Computed values

compound; space group; functional; high-frequency dielectric constant; ε_ion; refraction index; birefringence; reflectance R (hν < Eg); electronic polarizability αe [Å³ per formula unit]
Na6O(SO4)2; Fm-3m; r2SCAN meta-GGA; 2.24; 2.67; 1.50; 0.000; 0.040; 15.6